With r²SCAN, we obtain for Sr2PtInO6 (P21/c) a rms displacement at 298 K (Sr, a) of 0.087 Å, a rms displacement at 298 K (Sr, b) of 0.089 Å, a rms displacement at 298 K (Sr, c) of 0.085 Å, a rms displacement at 298 K (Pt, a) of 0.054 Å, a rms displacement at 298 K (Pt, b) of 0.055 Å and a rms displacement at 298 K (Pt, c) of 0.053 Å.

Calculations on Ca2MnN3 (C2/c) with r²SCAN yield a rms displacement at 298 K (Ca, a) of 0.108 Å, a rms displacement at 298 K (Ca, b) of 0.078 Å, a rms displacement at 298 K (Ca, c) of 0.077 Å, a rms displacement at 298 K (Mn, a) of 0.068 Å, a rms displacement at 298 K (Mn, b) of 0.065 Å and a rms displacement at 298 K (Mn, c) of 0.061 Å.

Calculations on CaAuIn (Pnma) with r²SCAN yield a rms displacement at 298 K (Ca, a) of 0.109 Å, a rms displacement at 298 K (Ca, b) of 0.111 Å, a rms displacement at 298 K (Ca, c) of 0.113 Å, a rms displacement at 298 K (Au, a) of 0.114 Å, a rms displacement at 298 K (Au, b) of 0.102 Å and a rms displacement at 298 K (Au, c) of 0.108 Å.

Calculations on Cs3PuO4(OH)2·3H2O (C2/c) with r²SCAN yield a rms displacement at 298 K (O, a) of 0.157 Å, a rms displacement at 298 K (O, b) of 0.161 Å, a rms displacement at 298 K (O, c) of 0.155 Å, a rms displacement at 298 K (H, a) of 0.186 Å, a rms displacement at 298 K (H, b) of 0.204 Å and a rms displacement at 298 K (H, c) of 0.182 Å.

With r²SCAN, we obtain for Hf2Al (I4/mcm) a rms displacement at 298 K (Hf, c) of 0.078 Å, a rms displacement at 298 K (Hf, perpendicular to c) of 0.073 Å, a rms displacement at 298 K (Al, c) of 0.068 Å and a rms displacement at 298 K (Al, perpendicular to c) of 0.078 Å.

With r2SCAN+U, we obtain for BaMn(SeO4)2 (R-3) a rms displacement at 298 K (Ba, c) of 0.120 Å, a rms displacement at 298 K (Ba, perpendicular to c) of 0.105 Å, a rms displacement at 298 K (Mn, c) of 0.102 Å, a rms displacement at 298 K (Mn, perpendicular to c) of 0.095 Å, a rms displacement at 298 K (Se, c) of 0.098 Å and a rms displacement at 298 K (Se, perpendicular to c) of 0.083 Å.

With r²SCAN, we obtain for Sr2Ru7O18 (P-1) a rms displacement at 298 K (O, a) of 0.078 Å, a rms displacement at 298 K (O, b) of 0.077 Å and a rms displacement at 298 K (O, c) of 0.077 Å.

Calculations on GaAlO2 (R-3m) with r²SCAN yield a rms displacement at 298 K (Ga, c) of 0.064 Å, a rms displacement at 298 K (Ga, perpendicular to c) of 0.093 Å, a rms displacement at 298 K (Al, c) of 0.059 Å, a rms displacement at 298 K (Al, perpendicular to c) of 0.052 Å, a rms displacement at 298 K (O, c) of 0.058 Å and a rms displacement at 298 K (O, perpendicular to c) of 0.059 Å.